Computed values

compound, symmetry, theory, result
Sr3Zn9In2, Immm, r2SCAN meta-GGA, unscreened Drude ħω_p 4.40 eV; lowest of the three principal unscreened plasma energies 4.06 eV; lowest plasmon energy 11.27 eV; −Re(ε)/Im(ε) at a wavelength of 633 nm 0.58; solar absorptance αs (opaque) 29 %; light transmittance τv of a 10 nm layer 20 %
Ca2PdP2, C2/m, r2SCAN meta-GGA, unscreened Drude ħω_p 1.80 eV; lowest of the three principal unscreened plasma energies 1.33 eV; lowest plasmon energy 15.29 eV; solar absorptance αs (opaque) 64 %; light transmittance τv of a 10 nm layer 41 %; width of the photon-energy range with hyperbolic dispersion 0.05 eV
SrCa2Ga3, Cmmm, r2SCAN meta-GGA, unscreened Drude ħω_p 5.93 eV; lowest of the three principal unscreened plasma energies 5.69 eV; lowest plasmon energy 11.16 eV; −Re(ε)/Im(ε) at a wavelength of 633 nm 1.0; solar absorptance αs (opaque) 31 %; light transmittance τv of a 10 nm layer 41 %
Ti3Fe2Ni, P4/mmm, r2SCAN meta-GGA, unscreened Drude ħω_p 4.80 eV; lowest of the three principal unscreened plasma energies 4.44 eV; lowest plasmon energy 15.50 eV; solar absorptance αs (opaque) 44 %; light transmittance τv of a 10 nm layer 23 %; width of the photon-energy range with hyperbolic dispersion 0.00 eV
MgAu8Zn2, C2/m, r2SCAN meta-GGA, unscreened Drude ħω_p 6.63 eV; lowest of the three principal unscreened plasma energies 6.21 eV; −Re(ε)/Im(ε) at a wavelength of 633 nm 1.6; solar absorptance αs (opaque) 22 %; light transmittance τv of a 10 nm layer 35 %; width of the photon-energy range with hyperbolic dispersion 0.00 eV
Sc3NiIn5, P-62m, r2SCAN meta-GGA, unscreened Drude ħω_p 2.56 eV; lowest of the three principal unscreened plasma energies 2.26 eV; lowest plasmon energy 12.76 eV; solar absorptance αs (opaque) 46 %; light transmittance τv of a 10 nm layer 27 %; width of the photon-energy range with hyperbolic dispersion 0.00 eV
YZrNi4, F-43m, r2SCAN meta-GGA, unscreened Drude ħω_p 3.46 eV; lowest plasmon energy 11.11 eV; −Re(ε)/Im(ε) at a wavelength of 633 nm 0.53; solar absorptance αs (opaque) 35 %; light transmittance τv of a 10 nm layer 20 %; average interband contribution to Im(ε) in the 800–2500 nm range 55
W5RhIr4, P4/mmm, r2SCAN meta-GGA, unscreened Drude ħω_p 7.00 eV; lowest of the three principal unscreened plasma energies 5.94 eV; lowest plasmon energy 9.46 eV; solar absorptance αs (opaque) 37 %; light transmittance τv of a 10 nm layer 13 %; width of the photon-energy range with hyperbolic dispersion 0.00 eV
La6Mg5Ag, Cmmm, r2SCAN meta-GGA, unscreened Drude ħω_p 2.76 eV; lowest of the three principal unscreened plasma energies 2.67 eV; lowest plasmon energy 4.88 eV; width of the transparency window above the plasmon 0.00 eV; −Re(ε)/Im(ε) at a wavelength of 633 nm 0.53; solar absorptance αs (opaque) 39 %
Ba2Ag3Zn2, Cmcm, r2SCAN meta-GGA, unscreened Drude ħω_p 3.33 eV; lowest of the three principal unscreened plasma energies 2.98 eV; lowest plasmon energy 7.81 eV; −Re(ε)/Im(ε) at a wavelength of 633 nm 0.77; solar absorptance αs (opaque) 34 %; light transmittance τv of a 10 nm layer 37 %
Y3Si5, Fdd2, r2SCAN meta-GGA, unscreened Drude ħω_p 2.55 eV; lowest of the three principal unscreened plasma energies 2.20 eV; lowest plasmon energy 16.01 eV; solar absorptance αs (opaque) 46 %; light transmittance τv of a 10 nm layer 21 %; width of the photon-energy range with hyperbolic dispersion 0.00 eV
Y4NiPd3, Pmm2, r2SCAN meta-GGA, unscreened Drude ħω_p 4.38 eV; lowest of the three principal unscreened plasma energies 3.21 eV; lowest plasmon energy 11.62 eV; −Re(ε)/Im(ε) at a wavelength of 633 nm 0.11; solar absorptance αs (opaque) 43 %; light transmittance τv of a 10 nm layer 30 %
ScGaAl2, P4/mmm, r2SCAN meta-GGA, unscreened Drude ħω_p 6.03 eV; lowest of the three principal unscreened plasma energies 5.95 eV; lowest plasmon energy 15.23 eV; solar absorptance αs (opaque) 39 %; light transmittance τv of a 10 nm layer 10 %; width of the photon-energy range with hyperbolic dispersion 0.00 eV
Ni3Ge2, Cmcm, r2SCAN meta-GGA, unscreened Drude ħω_p 5.38 eV; lowest of the three principal unscreened plasma energies 4.36 eV; lowest plasmon energy 18.86 eV; −Re(ε)/Im(ε) at a wavelength of 633 nm 0.03; solar absorptance αs (opaque) 41 %; light transmittance τv of a 10 nm layer 24 %
WFeRu2, P4/mmm, r2SCAN meta-GGA, unscreened Drude ħω_p 4.92 eV; lowest of the three principal unscreened plasma energies 4.53 eV; lowest plasmon energy 10.09 eV; solar absorptance αs (opaque) 33 %; light transmittance τv of a 10 nm layer 9 %; width of the photon-energy range with hyperbolic dispersion 0.00 eV
Pd5Cu2Si, Pbam, r2SCAN meta-GGA, unscreened Drude ħω_p 4.00 eV; lowest of the three principal unscreened plasma energies 3.62 eV; −Re(ε)/Im(ε) at a wavelength of 633 nm 0.43; solar absorptance αs (opaque) 36 %; light transmittance τv of a 10 nm layer 27 %; width of the photon-energy range with hyperbolic dispersion 0.00 eV